Task: estimate the r²SCAN+U (on a learned potential's structures, which DFT didn't relax again where its forces were small, with any size correction from that potential's own relaxations) result for LiMnVO4 (space group Cmcm).
Answer: migration barrier for interstitial Cu along the easiest path 0.434 eV

Task: estimate the r²SCAN (on a learned potential's structures, which DFT didn't relax again where its forces were small, with any size correction from that potential's own relaxations) result for calcium-ferrite-type CaGa2O4 (space group Pnma).
Answer: migration barrier for interstitial Cu along the easiest path 0.466 eV

Q: What does r²SCAN (on a learned potential's structures, which DFT didn't relax again where its forces were small, with any size correction from that potential's own relaxations) give for BaLu2ZnO5 (space group Pnma, No. 62) (ion: Cu, by: interstitial, directions: 1)?
A: The migration barrier for interstitial Cu along the easiest path is 0.451 eV.

Task: estimate the r²SCAN (on a learned potential's structures, which DFT didn't relax again where its forces were small, with any size correction from that potential's own relaxations) result for SrIn2O4 (space group Pnma).
Answer: migration barrier for interstitial Cu along the easiest path 0.589 eV

Q: What does r²SCAN (on a learned potential's structures, which DFT didn't relax again where its forces were small, with any size correction from that potential's own relaxations) give for cubic calcium metasilicate perovskite?
A: The migration barrier for interstitial Cu along the easiest path is 1.034 eV.

Q: What does r²SCAN (on a learned potential's structures, which DFT didn't relax again where its forces were small, with any size correction from that potential's own relaxations) give for C12A7 electride (space group I-43d, No. 220) (ion: Cu, by: interstitial, directions: 1)?
A: The migration barrier for interstitial Cu along the easiest path is 3.218 eV.

Q: What does r²SCAN (on a learned potential's structures, which DFT didn't relax again where its forces were small, with any size correction from that potential's own relaxations) give for BaRu2O6 (space group P-31m, No. 162) (remark: here with no correction for the supercell's size)?
A: The migration barrier for interstitial Cu along the easiest path is 0.39 eV.

Q: What does r²SCAN (on a learned potential's structures, which DFT didn't relax again where its forces were small, with any size correction from that potential's own relaxations) give for pyrochlore lanthanum dititanate (space group Fd-3m, No. 227) (ion: Cu, by: interstitial, directions: 1)?
A: The migration barrier for interstitial Cu along the easiest path is 1.62 eV.